Task: estimate the rev-vdW-DF2 result for 5-layer WS2 with AbA BcB AbA BcB AbA stacking (site letters run upward through the stack, cations lowercase and anions uppercase) (remark: not checked against measurements).
Answer: E_v vs. top-surface vacuum level -5.323 eV and energy of the conduction band bottom with the top-side vacuum level set to zero -4.238 eV

Task: estimate the r²SCAN+rVV10 result for a 5-layer stack of BN in Ab Bc Ab Bc Cb stacking (sites lettered from the bottom, anions in capitals) (remark: not checked against measurements).
Answer: K-point valence band edge referenced to the upper vacuum level -5.972 eV, fraction of the VBM probability density in layer 1 from the bottom 98 %, fraction of the VBM probability density in layer 2 from the bottom 0.00 %, fraction of the VBM probability density in layer 3 from the bottom 2 %, fraction of the VBM probability density in layer 4 from the bottom 0.00 % and fraction of the VBM probability density in layer 5 from the bottom 0.00 %

Task: estimate the HSE06 on r²SCAN+rVV10 geometries result for a 5-layer stack of MoS2 in AbA CaC BcB CaC AcA stacking (site letters run upward through the stack, cations lowercase and anions uppercase) (remark: not checked against measurements).
Answer: zone-center VBM energy with the top-side vacuum level set to zero -5.768 eV, fraction of the VBM probability density in layer 1 from the bottom 9 %, fraction of the VBM probability density in layer 2 from the bottom 31 %, fraction of the VBM probability density in layer 3 from the bottom 33 %, fraction of the VBM probability density in layer 4 from the bottom 22 % and fraction of the VBM probability density in layer 5 from the bottom 4 %

Q: What does rev-vdW-DF2 give for a 4-layer stack of WSe2 in AbA BaB AbA BaB stacking (sites lettered from the bottom, anions in capitals) (remark: not checked against measurements)?
A: The E_v vs. top-surface vacuum level is -5.109 eV and the energy of the conduction band bottom with the top-side vacuum level set to zero is -4.043 eV.